[RS-DDH] orthorhombic Ba2HgS3 in #62, Sb_{S} (site 1 of 3), 1/24 substitution: calculated widest DOS gap near the Fermi level E_F = 1.316 eV, calculated HOMO-LUMO gap = 1.316 eV, total spin magnetic moment of the cell = 1 μB, highest spin moment of any atom = 0.368 μB
[DFT (r2SCAN)] monoclinic Mg7Zn2Al2(100) surface in #12, 10.6 Å thick film: electronic DOS in a window of about ±0.2 eV centered on the Fermi energy = 0.393 states/eV per atom
[vdW-DF-cx] monoclinic HfTa4C2N2 in #12: electronic DOS in a window of about ±0.4 eV centered on the Fermi energy = 0.379 states/eV per atom
[mBEEF] rhombohedral CdAl4Sb4S in #160: calculated smallest valence-to-conduction band gap at the same k-point = 1.236 eV
[DFT-PBEsol] monoclinic In5Ga3P4As4 in #8, V_{Ga}^0 (site 3 of 3), periodic cell with 32 atoms (remark: doubtful): total spin magnetic moment of the cell = 0.179 μB, highest spin moment of any atom = 0.036 μB
[DFT (r2SCAN)] monoclinic Y2Hf2N3 in #12: shortest interatomic distance = 2.185 Å
[hybrid DFT (HSE06)] rhombohedral iron sesquioxide in #167, Sb_{Fe}, 1/16 substitution: total spin magnetic moment of the cell = 73 μB, highest spin moment of any atom = 4.152 μB
[r2SCAN+SOC] trigonal Ti2SiMoC4 in #156, V_{Mo}^0 (site 1 of 2), periodic cell with 48 atoms: electronic DOS in a window of about ±0.4 eV centered on the Fermi energy = 0.308 states/eV per atom